- Sc2Cu5Al5 (Pmmm): r²SCAN interband imaginary permittivity ε″ at 3 eV 17, interband imaginary permittivity ε″ at 5 eV 7.5
- C$_{17}$H$_{11}$BrN$_2$ (P$\bar{1}$): r2SCAN+rVV10 heat of formation 0.05 eV atom⁻¹
- RuYB$_4$ (Pbam): r²SCAN interband imaginary permittivity ε″ at 0.5 eV 33, interband imaginary permittivity ε″ at 0.75 eV 22, interband imaginary permittivity ε″ at 1 eV 19, interband imaginary permittivity ε″ at 1.25 eV 17, interband imaginary permittivity ε″ at 1.5 eV 13, interband imaginary permittivity ε″ at 2 eV 14
- Ca2NiRhGe2 (P-4m2): r²SCAN density of states at the Fermi level 0.57 per eV per atom